formula & symmetry & theory & bulk over shear modulus & longitudinal sound speed [km/s] & transverse sound speed [km/s] & mean sound speed [km/s] & Debye temperature [K] & minimum lattice thermal conductivity [W/(m K)] \\
\hline
orthorhombic CaTiN$_{2}$ & Pna2$_{1}$ & DFT-r2SCAN & 2.60 & 7.34 & 3.70 & 4.15 & 504 & 1.4 \\
HgAl2Se4 & Fd-3m & DFT-r2SCAN & 2.59 & 4.27 & 2.16 & 2.42 & 253 & 0.59 \\